{"compound": "SiH2Cl2* dissociation to SiH2Cl* + Cl* over F-precovered (15.4 nm⁻²), Si-terminated C54-TiSi2(111)", "system": "1.36 nm² cell", "method": "rev-vdW-DF2", "remark": "the layer has a lower arrangement that the search missed; the surface itself rearranges; counts from the reactant's rearranged layer; may include a further rebuilding of the surface", "Cl-Si distance in the transition state (breaking bond) [Å]": 2.61, "magnitude of the transition state's imaginary frequency (rigid slab) [cm-1]": 153, "net Bader charge on the adsorbate in the transition state [e]": -0.17, "zero-point correction to the forward barrier [eV]": -0.02}
{"compound": "wurtzite BeO", "system": "V(Be)–F(O), charge -1, atom: Be with 3 O at 1.60 to 1.63 Å and 1 F at 1.68 Å, 1.7 Å from the defect", "method": "r2SCAN ΔSCF", "remark": "such values missed their lab check, which had only other elements; functionals differ on Be's initial-state shifts", "initial-state part of the Be 1s shift (relative to the perfect crystal) [eV]": 0.11, "final-state (screening) part of the Be 1s shift (relative to the perfect crystal) [eV]": 0.16}
{"compound": "adsorbate-free Pt(111)", "system": "Co atom (in C11H10Co2O5; bonded to 4 C, and to Pt of the surface) of the adsorbed product of the step CCTBA → CO* + C11H10Co2O5* (CCTBA dissociates at its Co-C bond), coverage 0.94 per nm²", "method": "r2SCAN ΔSCF on r2SCAN+rVV10 geometries", "remark": "its lab check passed, but had no case like this; the program warned about the relaxation's electronic state; its calibration, in a metal, may not carry over; the product may have lower forms; less sure for a transition metal in a compound", "core-level Co 2p3/2 binding energy (from the Fermi level, calibrated to one measured line) [eV]": 779.13}
{"compound": "ZrSi2 (zirconium silicide)", "space_group": "Cmcm", "system": "interstitial P diffusion, at rest P takes a site of Si and pushes that atom out", "method": "RPBE on rescaled r2SCAN geometries", "remark": "not checked against measurements; a lower path may have been missed", "migration barrier for diffusion within the (010) plane (without zero-point energy) [eV]": 1.01, "migration barrier for diffusion within the (010) plane (with zero-point energy from r2SCAN) [eV]": 1.00}
{"compound": "ZrAl3 intermetallic", "space_group": "I4/mmm", "system": "(1 0 1) face, D023 structure, 15.6 Å slab, with a stepped cut in a cell of 8.00 × 9.06 Å at 77°, on one of the slab's two faces, for the outermost Al atom", "method": "r²SCAN", "Bader charge (the lower of its 2 distinct values) [e]": -0.37, "Bader charge (the higher of its 2 distinct values) [e]": -0.19, "shortest Al-Al distance (the lower of its 2 distinct values) [Å]": 2.55, "shortest Al-Al distance (the higher of its 2 distinct values) [Å]": 2.591}
{"compound": "the reaction N2O* → NO* + N* on Ru(0001) precovered with 0.6 cymene per nm²", "system": "1.59 nm² cell, cymene: p-cymene", "method": "r2SCAN+rVV10//rev-vdW-DF2", "remark": "the same calculation in rev-vdW-DF2 missed its lab check on clean surfaces' barriers", "activation barrier from the adsorbed reactant [eV]": 0.11, "reverse activation barrier from the separately adsorbed products [eV]": 2.43}
{"compound": "gaseous GeH2(iPr)", "system": "name: dihydrido(isopropyl)germanium", "method": "binary-encounter-Bethe (BEB) theory on G0W0 levels//ωB97X-D3(BJ)", "remark": "not checked against measurements", "electron energy at the peak of the ionization cross section [eV]": 65}
{"compound": "ligand-exchange pathway from TiHF3 + SiH4 to TiH2F2 + SiH3F in the gas phase", "method": "PW6B95-D3(BJ)//ωB97X-D3(BJ)", "remark": "not checked against measurements; the saddle lies below the separated products", "activation enthalpy at 298 K (from separated reactants, singlet path) [kJ/mol]": 81.1}
{"compound": "Rh", "space_group": "Fm-3m", "system": "(111) cleavage through a layer of substitutional Pt on Rh sites, 4.0 Pt per nm² or 1 per 4 primitive cells of the plane, neutral cell, cut between atomic planes 2.19 Å apart", "method": "r²SCAN", "remark": "r2SCAN probably overstates the clean faces' magnetism", "rigid separation energy (at a rigid opening of 0.25 Å) [J/m²]": 0.442, "rigid separation energy (at a rigid opening of 0.45 Å) [J/m²]": 1.079, "rigid separation energy (at a rigid opening of 0.65 Å) [J/m²]": 1.727, "rigid separation energy (at a rigid opening of 0.9 Å) [J/m²]": 2.432, "rigid separation energy (at a rigid opening of 1.4 Å) [J/m²]": 3.396, "rigid separation energy (at a rigid opening of 2.2 Å) [J/m²]": 4.059}
{"compound": "an O vacancy with added NH near the interface of amorphous SiO2 on amorphous InGaZnO4 (model 2)", "system": "2.3 Å into the amorphous InGaZnO4 from interface 1", "method": "TASK", "remark": "one site in one model; the glass itself may hold the carrier; the passivant doesn't stay bonded at the defect; the defect moves or rebonds away from this site; includes a wider rearrangement of the stack; an unsure charge correction; the same calculation in HSE06 missed its lab check", "transition level above valence band of amorphous InGaZnO4 (+6/+5) [eV]": 0.40, "transition level above valence band of amorphous InGaZnO4 (+5/+2) [eV]": 0.62, "transition level above valence band of amorphous InGaZnO4 (+5/0) [eV]": 0.58}
{"compound": "GaAlSb2 (gallium aluminum antimonide)", "space_group": "P-4m2", "system": "C(Ga), an ordered alloy", "method": "DD-RSH-CAM", "remark": "this method missed its lab check on levels", "zero phonon line (hole capture at charge 0) [eV]": 0.58, "relaxation energy (hole capture at charge 0) [eV]": 0.11, "mean phonon energy (hole capture at charge 0) [meV]": 25, "lower bound on the Huang Rhys factor (hole capture at charge 0)": 4.4, "classical barrier to nonradiative capture (hole capture at charge 0) [eV]": 0.48, "emission peak if radiative (hole capture at charge 0) [eV]": 0.47}
{"compound": "β-Si3N4", "space_group": "P63/m", "system": "Si(N)–Al(Si), charge +1, spin 1/2, on the N site with 3 Si at a mean 1.73 Å, about C1 symmetry, nucleus: Si with 3 N at 1.71 to 1.73 Å and 1 Si at 2.21 Å, 2.21 Å from the atom with the most spin", "method": "r2SCAN on HSE06 geometries", "remark": "this charge is never the stable one", "net spin on the atom (in its Voronoi cell) [electrons]": 0.028}
{"compound": "bare Al(111) substrate", "system": "ordered monolayer of the thiol C18H38S (R-SH → RS* + ½ H2, R = octadecyl), 3.63 molecules per nm², 1 per cell", "method": "rev-vdW-DF2", "remark": "this kind of calculation missed its lab check", "monolayer thickness (from the uncoated surface's top atom to the molecules', not counting H) [Å]": 17.3}
{"compound": "wurtzite AlN", "space_group": "P63mc", "system": "H(i)–Ge(Al), charge +1, spin 1/2, about Cs symmetry, nucleus: Al with 4 N at 1.88 to 1.96 Å and 1 H at 1.99 Å, 1.99 Å from the atom with the most spin, mean of 2 alike", "method": "HSE", "remark": "this charge is never the stable one; the isotropic part lacks core polarization", "isotropic ²⁷Al hyperfine coupling a [MHz]": -13.4, "axial ²⁷Al hyperfine coupling b (A∥ = a + 2b) [MHz]": 1.26}
{"compound": "germanium (100)-(2×1) with a single hydrogen on each dimer atom, after adsorbing 0.8 HCl per square nanometre", "system": "reaction HCl(g) → HCl(surface, split or whole), 1.28 nm² cell", "method": "HSE06//r2SCAN+rVV10", "remark": "r2SCAN+rVV10 missed its lab check on metals; a rebuilt layer, which a real surface needn't reach", "mean reaction energy (from zero up to this coverage) [eV]": -0.42}
{"compound": "shorted capacitor of polar (Pca21) Hf0.5Zr0.5O2 (001) on Ti-ended TiN(111) and under Al(111)", "system": "8 cation planes thick, ordered alloy, rock-salt TiN and fcc Al strained to fit the film, abrupt single-domain model, polarization counted from cubic fluorite, at the top electrode", "method": "PBEsol with a finer k-mesh on r2SCAN+rVV10 geometries", "remark": "the same calculation in r2SCAN+rVV10 missed its lab check; the top electrode is strained by up to 6.9%; an electrode reconstructed; includes any change in the interface's bonding", "change in the electron barrier on polarization switching (pointing away from the electrode minus toward it) [eV]": -0.42}